1. the reaction NH2NH* → NH2N* + H* on Mo(110): rev-vdW-DF2 (remark: not checked against measurements) reaction energy (each species adsorbed separately) -0.66 eV
2. AlFI3* dissociation to AlI3* + F* on the RhAl(110) surface exposing both Al and Rh: harmonic transition-state theory on optB88-vdW//rev-vdW-DF2 (remark: the same calculation in rev-vdW-DF2 missed its lab check on barriers; an adsorbate has partly split; only an estimate, as no saddle converged; further bonds break past the saddle) log10 of the forward rate constant in s⁻¹ (200 °C) -1.0, log10 of the forward rate constant in s⁻¹ (300 °C) 1.4, log10 of the forward rate constant in s⁻¹ (400 °C) 3.1